crystal	space group	case	method	energy relative to the unstrained cell [meV/atom]	mean in-plane stress, positive in tension [GPa]
TaMo4	I4/m	+2.4% biaxial strain in the (001) plane	EAM (force field)	23.85	9.664